Calculated properties

Formula; Case; Method; Remark; Mean static relative permittivity; ε_s along a; Static κ along the b axis; Static dielectric constant along c
rutile-type TiO2 with 4 Ge substituted for Ti per 8 formula units; one quasi-random cell, stress-free, space group Cm, the ideal rutile cell's axes a ≤ b, single domain at 0 K and fixed strain; LDA; "the same calculation in r2SCAN+rVV10 missed its lab check; the cell is polar, so this may be a frozen ferroelectric's response; undoped rutile TiO2 comes out much too soft"; 43.0; 46.5; 46.5; 36.0